First-principles data

Formula & Symmetry & System & Method & Result & experimental value \\
\hline
NbSeTe & P-6m2 & - & PBE+D3(BJ) & ρ 7.160 g/cm^3; ⟨dNN⟩ 2.694 Å; cell parameter a 3.495 Å; unit-cell parameter c 13.13 Å; mean bond length between the Nb site and its 6 nearest neighbours 2.694 Å & - \\
fluorite MgF₂ & - & uniaxial [110] strain of -3% & GGA-PBE & ρ 3.345 g/cm^3; ⟨dNN⟩ 2.117 Å; shortest F nearest-neighbour distance 2.117 Å; maximum first-shell bond length around fluorine 2.200 Å; average lateral strain 1.492 % & unstrained MgF2 (P42/mnm): density 3.14 g/cm³ (293 K) \\
In & Im-3m & - & GGA-PBE & ρ 6.856 g/cm^3; ⟨dNN⟩ 3.306 Å; cell parameter a 3.817 Å; mean bond length between the In site and its 8 nearest neighbours 3.306 Å & In (I4/mmm): density 7.286 g/cm³ (298 K) \\
ordered Ge₀.₅Si₀.₅O₂ & I4̄m2, #119 & - & GGA-PBEsol & ρ 4.710 g/cm^3; ⟨dNN⟩ 1.802 Å; cell parameter a 3.621 Å; unit-cell parameter c 8.856 Å; mean bond length between the Ge site and its 6 nearest neighbours 1.878 Å & - \\
Lu₃Si₂F & P4̄m2, #115 & - & GGA-PBEsol & ρ 7.926 g/cm^3; ⟨dNN⟩ 2.507 Å; cell parameter a 3.647 Å; d_avg (Lu site to first-shell neighbours) 2.507 Å & - \\
rock-salt CdTe & Fm3̄m, #225 & - & GGA-PBE & ρ 6.930 g/cm^3; ⟨dNN⟩ 3.064 Å; cell parameter a 6.127 Å; shortest Cd nearest-neighbor distance 3.064 Å & CdTe (F-43m): density 5.85 g/cm³ (300 K) \\
PtGe (platinum germanide) & F4̄3m, #216 & - & GGA-PBE & ρ 9.976 g/cm^3; ⟨dNN⟩ 2.437 Å; cell parameter a 5.628 Å; mean bond length between the Pt site and its 4 nearest neighbours 2.437 Å & - \\
ordered Al₁.₅Ga₀.₅O₃ & R3, #146 & - & GGA-PBE & ρ 4.526 g/cm^3; ⟨dNN⟩ 1.886 Å; cell parameter a 4.867 Å; unit-cell parameter c 13.23 Å; mean bond length between the Al site and its 6 nearest neighbours 1.934 Å & - \\